{"formula": "rhombohedral Zr-W-Al compound ZrW8Al", "sg": "R3m", "xc": "GGA-PBE", "V/N [Å3/atom]": 16.5}
{"formula": "monoclinic PdBrCl", "sg": "C2/m", "xc": "r²SCAN+rVV10", "V/N [Å3/atom]": 24.7}